First-principles data

SiMe3F adsorbed on bare Si(100), with buckled dimers (p(2×2)), coverage 0.85 per nm², intact
functional: r²SCAN+rVV10
remark: at best metastable, as a reacted form is lower in r2SCAN+rVV10
shortest F-Si bond length between adsorbate and surface: 1.96 Å
largest change in d(Si–F) from the free to the adsorbed molecule: 0.093 Å
largest change in d(Si–C) from the free to the adsorbed molecule: -0.016 Å